When a Ga atom (bonded to 4 O; 3.23 Å from the defect) at an O vacancy (charge +2; the missing O was bonded to 1 In, 1 Ga and 1 Zn; nearest metals In at 2.3 Å, Zn at 2.7 Å, Zn at 2.7 Å, Ga at 3.2 Å and Ga at 3.4 Å) in a-InGaZnO (In:Ga:Zn = 4:2:3) is calculated with LAK on r2SCAN geometries (remark: such values missed their lab check; a learned potential made the glass; includes a lasting rearrangement of the glass), the quadrupole coupling C_Q of ⁷¹Ga is -21.3 MHz. We ran HSE06 on r2SCAN geometries on a Ga atom (neighbours O at 1.83, 1.90 and 1.95 Å; H at 1.54 Å; nearest metal Ga at 2.71 Å; 1.54 Å from the defect) at interstitial H (charge -1; as H on metal; nearest metals Ga at 1.5 Å, Ga at 2.7 Å, Ga at 2.8 Å, Ga at 3.2 Å and Zn at 3.3 Å) in low-density amorphous structure of InGaZnO4 at 5.53 grams per cubic centimetre (remark: such values missed their lab check; a learned potential made the glass; usually not the lowest form at this charge; includes a lasting rearrangement of the glass) and found that its quadrupole coupling C_Q of ⁷¹Ga is 33.7 MHz and its field-gradient asymmetry η is 0.70. When a Ga atom (bonded to 4 O; 3.28 Å from the defect) at interstitial H (charge -1; as H on metal; nearest metals Ga at 1.6 Å, Ga at 1.6 Å, Ga at 2.9 Å, Ga at 3.0 Å and Ga at 3.3 Å) in Ga-Zn-O in the amorphous phase (Ga:Zn at. ratio 5:1) is calculated with LAK on r2SCAN geometries (remark: such values missed their lab check; a learned potential made the glass; usually not the lowest form at this charge), the quadrupole coupling C_Q of ⁷¹Ga is 9.2 MHz. We ran LAK on r2SCAN geometries on a Ga atom (bonded to 4 O; 3.50 Å from the defect) at an O vacancy holding one H (charge +1; as H on metal; the missing O was bonded to 2 Ga and 1 Zn; nearest metals Ga at 1.5 Å, Ga at 2.1 Å, Zn at 2.3 Å, Ga at 3.3 Å and Ga at 3.4 Å) in amorphous Ga-Zn oxide (Ga:Zn = 1:1) (remark: such values missed their lab check; a learned potential made the glass; the sign means little, as η is near 1) and found that its quadrupole coupling C_Q of ⁷¹Ga is 9.7 MHz. We ran LAK on r2SCAN geometries on a Ga atom (bonded to 4 O; 3.39 Å from the defect) at interstitial H (charge -1; as a hydroxyl; nearest metals Ga at 2.5 Å, Ga at 2.6 Å, Ga at 2.8 Å, Ga at 3.0 Å and Ga at 3.2 Å) in amorphous In-Ga oxide (In:Ga = 1:5) (remark: such values missed their lab check; a learned potential made the glass; metals trap two of the electrons, and in HSE06 such forms are almost never as stable as charge +1; includes a lasting rearrangement of the glass) and found that its quadrupole coupling C_Q of ⁷¹Ga is -15.4 MHz. When a Ga atom (bonded to 4 O; 3.75 Å from the defect) at interstitial H (charge -1; as H on metal; nearest metals In at 1.7 Å, In at 3.0 Å, Ga at 3.1 Å, Ga at 3.3 Å and Ga at 3.6 Å) in amorphous In-Ga-Zn oxide (In:Ga:Zn = 2:3:1) is calculated with DFT-r2SCAN (remark: such values missed their lab check; a learned potential made the glass; usually not the lowest form at this charge), the quadrupole coupling C_Q of ⁷¹Ga is 22.0 MHz and the field-gradient asymmetry η is 0.68. When a Ga atom (bonded to 4 O; 3.65 Å from the defect) at an O vacancy (charge +2; the missing O was bonded to 2 Ga and 1 Zn; nearest metals Ga at 2.3 Å, Zn at 2.3 Å, Ga at 2.4 Å, Ga at 3.1 Å and Ga at 3.4 Å) in Ga-Zn-O in the amorphous phase (Ga:Zn at. ratio 2:1) is calculated with DFT-r2SCAN (remark: such values missed their lab check; a learned potential made the glass), the quadrupole coupling C_Q of ⁷¹Ga is 20.9 MHz and the field-gradient asymmetry η is 0.56. We ran DFT-r2SCAN on a Ga atom (bonded to 5 O; 2.49 Å from the defect) at interstitial H (charge +1; as a hydroxyl; nearest metals Ga at 2.5 Å, Ga at 2.5 Å, Zn at 2.6 Å, In at 2.7 Å and In at 2.7 Å) in a-InGaZnO (In:Ga:Zn = 2:1:2) (remark: such values missed their lab check; a learned potential made the glass; includes a lasting rearrangement of the glass) and found that its quadrupole coupling C_Q of ⁷¹Ga is -11.7 MHz and its field-gradient asymmetry η is 0.78. We ran DFT-r2SCAN on a Ga atom (bonded to 4 O; 3.48 Å from the defect) at an O vacancy (charge 0; the missing O was bonded to 1 In and 2 Ga; nearest metals Ga at 1.8 Å, In at 1.8 Å, Ga at 2.6 Å, Ga at 3.3 Å and Ga at 3.3 Å) in a-InGaZnO (In:Ga:Zn = 1:4:1) (remark: such values missed their lab check; a learned potential made the glass) and found that its quadrupole coupling C_Q of ⁷¹Ga is 14.0 MHz and its field-gradient asymmetry η is 0.57. We ran DFT-r2SCAN on a Ga atom (bonded to 5 O; 3.35 Å from the defect) at an O vacancy holding two H (charge +2; as one H on metal and a hydroxyl; the missing O was bonded to 1 Ga and 3 Zn; nearest metals Zn at 1.8 Å, Zn at 1.9 Å, Ga at 2.2 Å, Zn at 2.9 Å and Ga at 3.3 Å) in a-InGaZnO (In:Ga:Zn = 1:3:2) (remark: such values missed their lab check; a learned potential made the glass; the sign means little, as η is near 1) and found that its quadrupole coupling C_Q of ⁷¹Ga is 7.7 MHz and its field-gradient asymmetry η is 0.94. We ran LAK on r2SCAN geometries on a Ga atom (bonded to 5 O; 3.52 Å from the defect) at an O vacancy with one H 3.0 Å away (charge -1; as H on metal; the missing O was bonded to 3 Ga; the metals nearest to the vacant site are Ga at 1.0 Å, Ga at 1.8 Å, Ga at 2.5 Å, Ga at 3.0 Å and Ga at 3.2 Å) in Ga2O3 in the amorphous state (remark: such values missed their lab check; a learned potential made the glass; metals trap two of the electrons; includes a lasting rearrangement of the glass) and found that its quadrupole coupling C_Q of ⁷¹Ga is -22.4 MHz. We ran LAK on r2SCAN geometries on a Ga atom (bonded to 4 O at 1.82 to 1.89 Å) (the lower in coupling of 2 such) in amorphous In-Ga-Zn oxide (In:Ga:Zn = 4:1:1) (defect-free, quenched sample 7) (remark: such values missed their lab check; a learned potential made the glass) and found that its quadrupole coupling C_Q of ⁷¹Ga is 11.8 MHz. We ran HSE06 on r2SCAN geometries on a Ga atom (bonded to 4 O; to 5 O without the defect; 2.00 Å from the defect) at an O vacancy (charge +2; the missing O was bonded to 1 In, 1 Ga and 1 Zn; nearest metals Zn at 1.8 Å, Ga at 2.0 Å, In at 2.6 Å, In at 3.3 Å and In at 3.4 Å) in a-InGaZnO (In:Ga:Zn = 3:1:2) (remark: such values missed their lab check; a learned potential made the glass; the structure isn't a minimum in HSE06) and found that its quadrupole coupling C_Q of ⁷¹Ga is 20.7 MHz. We ran HSE06 on r2SCAN geometries on a Ga atom (bonded to 5 O; 2.39 Å from the defect) at interstitial H (charge +1; as a hydroxyl; nearest metals Zn at 2.4 Å, Ga at 2.4 Å, Zn at 2.6 Å, In at 2.7 Å and Ga at 2.8 Å) in a-InGaZnO (In:Ga:Zn = 1:1:4) (remark: such values missed their lab check; a learned potential made the glass; includes a lasting rearrangement of the glass) and found that its quadrupole coupling C_Q of ⁷¹Ga is 9.2 MHz. When a Ga atom (with a share of the trapped electrons; neighbours O at 1.84 and 2.07 Å; nearest metal In at 2.75 Å; 0.8 Å from the defect) at an O vacancy with one H 2.7 Å away (charge -1; as H on metal; the missing O was bonded to 1 In and 2 Ga; the metals nearest to the vacant site are Ga at 0.8 Å, In at 2.3 Å, Ga at 2.8 Å, Ga at 3.2 Å and Ga at 3.5 Å) in In-Ga-O in the amorphous phase (In:Ga at. ratio 1:2) is calculated with LAK on r2SCAN geometries (remark: such values missed their lab check; a learned potential made the glass; metals trap two of the electrons, and in HSE06 such forms are almost never as stable as charge +1; the sign means little, as η is near 1), the quadrupole coupling C_Q of ⁷¹Ga is -44.9 MHz and the field-gradient asymmetry η is 0.94. We ran HSE06 on r2SCAN geometries on a Ga atom (neighbours O at 1.84, 1.87, 1.87 and 1.92 Å; nearest metal In at 3.17 Å; 2.46 Å from the defect) at interstitial H (charge +1; as a hydroxyl; nearest metals Zn at 2.4 Å, Ga at 2.5 Å, Zn at 2.5 Å, In at 2.9 Å and In at 3.1 Å) in a-InGaZnO (In:Ga:Zn = 3:2:1) (remark: such values missed their lab check; a learned potential made the glass) and found that its quadrupole coupling C_Q of ⁷¹Ga is 15.3 MHz and its field-gradient asymmetry η is 0.48. We ran HSE06 on r2SCAN geometries on a Ga atom (bonded to 4 O and 1 H; to 4 O without the defect; 1.72 Å from the defect) at an O vacancy holding one H (charge -1; as H on metal; the missing O was bonded to 1 In, 1 Ga and 2 Zn; nearest metals In at 1.6 Å, Ga at 1.6 Å, Zn at 2.5 Å, Ga at 2.9 Å and Zn at 2.9 Å) in amorphous In-Ga-Zn oxide (In:Ga:Zn = 1:1:2) (remark: such values missed their lab check; a learned potential made the glass; metals trap two of the electrons, and in HSE06 such forms are almost never as stable as charge +1; the sign means little, as η is near 1) and found that its quadrupole coupling C_Q of ⁷¹Ga is 15.6 MHz. We ran LAK on r2SCAN geometries on a Ga atom (bonded to 5 O; 2.62 Å from the defect) at interstitial H (charge -1; as H on metal; nearest metals In at 1.9 Å, In at 1.9 Å, Ga at 2.6 Å, In at 3.2 Å and Ga at 3.3 Å) in In-Ga-O in the amorphous phase (In:Ga at. ratio 2:1) (remark: such values missed their lab check; a learned potential made the glass; usually not the lowest form at this charge; includes a lasting rearrangement of the glass) and found that its quadrupole coupling C_Q of ⁷¹Ga is -19.4 MHz. When a Ga atom (bonded to 4 O at 1.81 to 1.93 Å) in In-Ga-O in the amorphous phase (In:Ga at. ratio 1:1) (non-defective cell, melt-quench realization 5) is calculated with r2SCAN with semicore states (remark: such values missed their lab check; a learned potential made the glass), the quadrupole coupling C_Q of ⁷¹Ga is -29.8 MHz. When a Ga atom (bonded to 4 O at 1.79 to 1.88 Å) in a-InGaZnO (In:Ga:Zn = 2:1:3) (non-defective cell, melt-quench realization 3) is calculated with r2SCAN with semicore states (remark: such values missed their lab check; a learned potential made the glass), the quadrupole coupling C_Q of ⁷¹Ga is -13.5 MHz. We ran r2SCAN with semicore states on a Ga atom (bonded to 4 O at 1.86 to 1.92 Å) in Ga-Zn-O in the amorphous phase (Ga:Zn at. ratio 1:2) (non-defective cell, melt-quench realization 5) (remark: such values missed their lab check; a learned potential made the glass) and found that its quadrupole coupling C_Q of ⁷¹Ga is 25.1 MHz. When a Ga atom (bonded to 4 O; 2.64 Å from the defect) at interstitial H (charge -1; as a hydroxyl; nearest metals Zn at 2.3 Å, Zn at 2.4 Å, Ga at 2.6 Å, Zn at 2.8 Å and Ga at 3.1 Å) in amorphous In-Ga-Zn oxide (In:Ga:Zn = 1:2:1) is calculated with HSE06 on r2SCAN geometries (remark: such values missed their lab check; a learned potential made the glass; metals trap two of the electrons, and in HSE06 such forms are almost never as stable as charge +1), the quadrupole coupling C_Q of ⁷¹Ga is -18.0 MHz.